WC run on Sr2HfNbO6 (strontium hafnium niobium oxide) (P4/mmm, no. 123) finished: mean density of states in a window of roughly ±0.2 eV centred on E_F = 0.238 states/eV per atom
WC run on Ag-Cu-In compound AgCu2In (P4/mmm, no. 123) finished: mean density of states in a window of roughly ±0.2 eV centred on E_F = 0.284 states/eV per atom
PBE run on ordered Ba0.5Ca0.5MnO3 (P4/mmm, no. 123) (remark: not the ground state; doubtful) finished: mean density of states in a window of roughly ±0.2 eV centred on E_F = 0.264 states/eV per atom, degree of spin polarisation around E_F = 93.91 %
PBEsol run on CuO (cupric oxide) (P6_3mc, no. 186) finished: mean density of states in a window of roughly ±0.2 eV centred on E_F = 1.117 states/eV per atom, average electron speed at the Fermi level = 2.399 10⁵ m/s
r2SCAN run on Ti-W-Al compound TiWAl6 (Cmmm, no. 65) finished: mean density of states in a window of roughly ±0.2 eV centred on E_F = 0.214 states/eV per atom
WC run on ZrMo3N4 (zirconium molybdenum nitride) (P2/m, no. 10) finished: mean density of states in a window of roughly ±0.2 eV centred on E_F = 0.435 states/eV per atom
PBEsol run on Sc-V-Mo compound ScVMo2 (P2/m, no. 10), biaxially strained by +1.5% in the (010) plane finished: mean density of states in a window of roughly ±0.2 eV centred on E_F = 0.993 states/eV per atom, average electron speed at the Fermi level = 3.795 10⁵ m/s, strain energy per atom = 4.339 meV atom⁻¹, mean biaxial stress (tension positive) = 2.903 GPa
LDA run on Hf-Nb compound Hf3Nb2 (P3m1, no. 156) finished: mean density of states in a window of roughly ±0.2 eV centred on E_F = 1.369 states/eV per atom
RPBE run on fcc copper finished: mean density of states in a window of roughly ±0.2 eV centred on E_F = 0.313 states/eV per atom, average electron speed at the Fermi level = 10.70 10⁵ m/s, Hill shear modulus = 47.26 GPa, VRH-averaged elastic modulus E = 126.0 GPa, C11 = 158.2 GPa, C12 = 108.9 GPa; vs experiment: shear modulus = 44 GPa (fcc), Young's modulus = 120 GPa (hard drawn), C11 = 169 GPa (fcc), C12 = 122.1 GPa (single crystal, 298 K)
PBEsol run on ordered Sn0.5Si0.125Ge0.375 (P3m1, no. 156) finished: mean density of states in a window of roughly ±0.2 eV centred on E_F = 0.119 states/eV per atom
rSCAN run on NbPt2Se4Te2 (C2/m, no. 12) finished: mean density of states in a window of roughly ±0.2 eV centred on E_F = 0.735 states/eV per atom
PBEsol run on Fe2O3 (ferric oxide) (R-3c, no. 167), biaxially strained by +1% in the (10-10) plane finished: mean density of states in a window of roughly ±0.2 eV centred on E_F = 0.720 states/eV per atom, degree of spin polarisation around E_F = -96.81 %, largest local spin magnetic moment μ_spin = 0.940 μB, strain energy per atom = 0.050 meV atom⁻¹, mean biaxial stress (tension positive) = 2.271 GPa; vs experiment: unstrained Fe2O3 (α, corundum, R-3c): ordered moment = 5 μB (for Fe, approximate, neutron diffraction)
TPSS run on V2O3 (vanadium sesquioxide) (R-3m, no. 166), at 8 GPa finished: mean density of states in a window of roughly ±0.2 eV centred on E_F = 0.326 states/eV per atom
PBE run on MnCoNiSi (manganese cobalt nickel silicide) (F-43m, no. 216) finished: mean density of states in a window of roughly ±0.2 eV centred on E_F = 0.925 states/eV per atom, average electron speed at the Fermi level = 2.895 10⁵ m/s, degree of spin polarisation around E_F = -46.57 %, largest local spin magnetic moment μ_spin = 3.119 μB
r2SCAN run on HfNb3Al2C2 (hafnium niobium aluminum carbide) (P3m1, no. 156) finished: mean density of states in a window of roughly ±0.2 eV centred on E_F = 0.349 states/eV per atom
AM05 run on fluorite-type nickel disilicide finished: mean density of states in a window of roughly ±0.2 eV centred on E_F = 0.289 states/eV per atom, average electron speed at the Fermi level = 6.702 10⁵ m/s
r2SCAN run on ordered Nb0.5Ta0.5C (R-3m, no. 166) finished: mean density of states in a window of roughly ±0.2 eV centred on E_F = 0.322 states/eV per atom, average electron speed at the Fermi level = 7.833 10⁵ m/s
LDA (VWN) run on Zr-Li compound ZrLi (P4/nmm, no. 129) finished: mean density of states in a window of roughly ±0.2 eV centred on E_F = 0.762 states/eV per atom, average electron speed at the Fermi level = 2.505 10⁵ m/s
AM05 run on ZrN (P63/mmc) finished: mean density of states in a window of roughly ±0.2 eV centred on E_F = 0.260 states/eV per atom
LAK run on ordered Zr0.2Ti0.4Hf0.4N (R3m, no. 160) finished: mean density of states in a window of roughly ±0.2 eV centred on E_F = 0.342 states/eV per atom
vdW-DF2 run on bcc cesium, under uniaxial strain of -2.4% in the [001] direction finished: mean density of states in a window of roughly ±0.2 eV centred on E_F = 0.971 states/eV per atom, average electron speed at the Fermi level = 6.459 10⁵ m/s
LDA run on MnGa2SiO6 (P-6m2, no. 187), at 9 GPa finished: mean density of states in a window of roughly ±0.2 eV centred on E_F = 0.246 states/eV per atom, degree of spin polarisation around E_F = -8.60 %, largest local spin magnetic moment μ_spin = 2.967 μB
LDA run on Ti-Ta-Mo compound TiTaMo4 (P2/m, no. 10), (001) in-plane biaxial strain of +1.5%, no out-of-plane cell relaxation finished: mean density of states in a window of roughly ±0.2 eV centred on E_F = 0.746 states/eV per atom, strain energy per atom = 11.82 meV atom⁻¹, mean biaxial stress (tension positive) = 7.796 GPa
PBE run on Ti-W-Cu compound TiWCu2 (P4/mmm, no. 123) finished: mean density of states in a window of roughly ±0.2 eV centred on E_F = 1.032 states/eV per atom, average electron speed at the Fermi level = 3.342 10⁵ m/s
LDA run on Ti (titanium) (Im-3m, no. 229) finished: mean density of states in a window of roughly ±0.2 eV centred on E_F = 2.008 states/eV per atom, average electron speed at the Fermi level = 3.265 10⁵ m/s
PBEsol run on TaVP2 (P4/mmm) (remark: not the ground state) finished: mean density of states in a window of roughly ±0.2 eV centred on E_F = 0.936 states/eV per atom, average electron speed at the Fermi level = 3.856 10⁵ m/s, degree of spin polarisation around E_F = 28.90 %, largest local spin magnetic moment μ_spin = 0.843 μB
LDA run on Hf-Nb compound Hf4Nb (P-3m1, no. 164), at 1.5 GPa finished: mean density of states in a window of roughly ±0.2 eV centred on E_F = 0.917 states/eV per atom
LAK run on VSi (Pnma) finished: mean density of states in a window of roughly ±0.2 eV centred on E_F = 0.722 states/eV per atom
PBE run on Zr3Ta3Sn4 (Amm2), on the lattice of Zr3Ta3Pb4 finished: mean density of states in a window of roughly ±0.2 eV centred on E_F = 0.503 states/eV per atom
PBE run on ordered Sb1.5P2As0.5Ga (R3m, no. 160) finished: mean density of states in a window of roughly ±0.2 eV centred on E_F = 0.171 states/eV per atom
PBE run on IrMoO5 (iridium molybdenum oxide) (Amm2, no. 38) finished: mean density of states in a window of roughly ±0.2 eV centred on E_F = 0.278 states/eV per atom
revPBE+D3(BJ) run on Si4GeCSn2 (Cm, no. 8), (001) in-plane biaxial strain of +1.5%, no out-of-plane cell relaxation finished: mean density of states in a window of roughly ±0.2 eV centred on E_F = 0.103 states/eV per atom